DFT-r2SCAN gives chalcopyrite-type silver iron sulfide a theoretical minimum vertical gap between the valence and conduction bands of 1.13 eV.

DFT-r2SCAN predicts that RbScS2 (space group R-3m, #166) (remark: without LO-TO splitting) has a highest phonon wavenumber at q = 0 (without LO–TO splitting) of 331 cm-1.

DFT-r2SCAN predicts that ScAlGe (space group Cmcm, #63) has a ρ_calc of 4.48 g cm⁻³, an energy relative to competing phases of -25 meV atom⁻¹, an atomization energy per atom of 4.47 eV/atom and a density of states at the Fermi level of 0.31 per eV per atom.

DFT-r2SCAN gives BeSi2P2 (space group I4_1/amd, #141) a total magnetic moment per atom of 0.00 Bohr magnetons per atom.

DFT-r2SCAN gives LiCu3N (space group Pm-3m) a formation energy per atom of 0.13 eV/atom.

DFT-PBEsol predicts that TlZr3Se4 (space group P-6m2) has a total magnetic moment per atom of 0.00 Bohr magnetons per atom.

DFT-r2SCAN predicts that In2Ga4O9 (space group C2/m, #12) has a conduction-band effective mass of 0.25 m_e.

DFT-r2SCAN predicts that LiMgP (space group P4/nmm, #129) (temperature: 600, doping: 20) has an n-type conductivity mass at 600 K and a doping level of 10²⁰ cm⁻³ of 0.59 m_e, a complexity factor Nv*K* at an electron doping level of 10²⁰ cm⁻³ and T = 600 K of 3.4, a best-axis power factor S²σ at optimal electron doping at 600 K for a relaxation time of 10 fs of 50.9 μW/(cm K²), an inertial (conductivity) effective mass at 600 K with 10²⁰ holes/cm³ of 0.74 m_e, a complexity factor (p-type, 10²⁰ carriers/cm³, 600 K) of 5.3 and a best-axis power factor S²σ at optimal hole doping at 600 K for a relaxation time of 10 fs of 63.6 μW/(cm K²).

r²SCAN+rVV10 gives NiPtP4 (space group P2_1/c, #14) a total magnetic moment per atom of 0.00 Bohr magnetons per atom.

DFT-r2SCAN predicts that ScCuBe4 (space group P6/mmm) has a formation energy per atom of -0.22 eV/atom.

DFT-r2SCAN predicts that Ba3In2WO9 (space group P-3m1, #164) has a total magnetic moment per atom of 0.00 Bohr magnetons per atom.

DFT-r2SCAN predicts that ZrTiH2 (space group Pmmm) has a formation energy per atom of -0.42 eV/atom.

DFT-r2SCAN gives ZnGa2SiN4 (space group Pmn2_1, #31) a total magnetic moment per atom of 0.00 Bohr magnetons per atom.

a learned potential, at 300 K with vibrations, on a structure that the potential relaxed and DFT didn't predicts that ErMgGa3 (space group Cmcm, #63) has a finite-temperature volume V at 300 K (MLIP, vibrations included) of 20.52 Å^3/atom.

r²SCAN, of the electrons alone, at long wavelengths gives Ho2Zr2O7 pyrochlore a real part of the refractive index of 2.098 and a birefringence of 0.000.

r²SCAN+rVV10 gives K2PdH3 (space group Cmcm) a ρ_calc of 3.01 g cm⁻³, an energy relative to competing phases of 73 meV atom⁻¹, an atomization energy per atom of 2.47 eV/atom and a density of states at the Fermi level of 0.12 per eV per atom.

r²SCAN+rVV10 predicts that KGa2I3Br4 (space group P-1, #2) has a cell volume per atom of 36.2 Å^3/atom.

r²SCAN+rVV10, from the optical spectrum predicts that Li2ZnGa (space group F-43m, #216) has a ħω_p (Drude) of 7.43 eV.

DFT-r2SCAN predicts that LiCaCd (space group Imm2, #44) has a formation energy per atom of -0.23 eV/atom.

DFT-HSE06 predicts that β-antimony tetroxide (space group C2/c, #15) has a total magnetic moment per atom of 0.00 Bohr magnetons per atom.

DFT-r2SCAN predicts that Rb2ScNpO6 (space group Fm-3m) has an ε∞ of 4.91, a lowest optical phonon frequency of 124 cm-1, a top of the phonon spectrum at Γ with the LO–TO correction applied of 758 cm-1, a maximum principal refractive index n_max of 2.21 and a maximum principal value of the scandium Born effective charge tensor of 5.96 e.

r²SCAN+rVV10 gives SrAg2GeS4 (space group I222) a total magnetic moment per atom of 0.00 Bohr magnetons per atom.

DFT-r2SCAN gives Na3LuF6 (space group P21/c) a cell volume per atom of 12.1 Å^3/atom.

r²SCAN+rVV10 predicts that Y2SiO4(CN2) (space group P-1, #2) has a static dielectric constant ε0 of 12.3.